Computed values

AgC5N6H3 (P21/c) by r²SCAN+D4 => magnetic moment 0.00 μB per atom